Calculated properties

At the r²SCAN level, an In atom (bonded to 5 O at 2.07 to 2.34 Å) in InGaZnO₄ with an amorphous structure (defect-free, melt-quenched sample 8) (remark: such values missed their lab check, which had only other elements; a learned potential made the glass) shows a ¹¹⁵In NQCC (C_Q) of 256 MHz and a η (EFG) of 0.21.